Simulation summary

r2SCAN+rVV10 predicts that the band of the Si-As stretch of AsH2 bonded to Si (mixed with the motion of the slab's own bonds; one mode per cell) at the reacting site after the step AsH3(g) → AsH2* + H* (at the two atoms of one dimer (bare Si and bare Ge)) on clean (2 × 1) Si(001) surface (2.4 nm² cell) (remark: not checked against measurements; this method's intensities are noisy on Si and Ge, and weak ones by twofold or more; the product may have lower forms; less sure, as it couples to atoms that were held) has an infrared band strength per cell for out-of-plane polarisation of 1.2 km/mol.

PBEsol gives the band of the bend of CH bonded to two C and Ru (mixed with the C-C stretch of CH bonded to two C and Ru; umbrella of CH3 bonded to C; the highest in wavenumber of 5 such; 2 modes per cell) at the reacting site after the step O-H* + Ru(EtCp)(dmpd) → O-Ru(EtCp)* + Hdmpd (dmpd = 2,4-dimethylpentadienyl) on α-cristobalite SiO₂(101) surface with 4.9 single silanol groups per nm² (1.6 nm² cell) (remark: not checked against measurements; the product may have lower forms; rough, from few k-points) an IR intensity per cell summed over both in-plane directions of 2.7 km/mol.